According to HISS, rhombohedral F6InMn in No. 166 has a magnetization M of 0.25 Bohr magnetons per atom. At the rev-vdW-DF2 level, rock-salt GeSe in No. 225 (at 2 GPa) shows a G_VRH of 48.73 GPa, a VRH-averaged elastic modulus E of 118.0 GPa, a stiffness matrix element C11 of 191.5 GPa, a stiffness matrix element C12 of 6.22 GPa, a stiffness matrix element C44 of 30.74 GPa and a Hill-averaged Poisson ratio of 0.211. According to revTPSS, TaFeGa5 in P4/mmm has a mean density of states in a window of roughly ±0.2 eV centred on EF of 0.511 states/eV per atom. Measurements on Se2Zr (1T, P-3m1) find a band gap of 1.1 eV. At the GFN1-xTB (tight binding) level, rhombohedral Se2Zr in No. 160 (remark: doubtful: it relaxed to a cell whose proportions differ from the given one's by over 8%) shows a computed E_gap of 0.00 eV.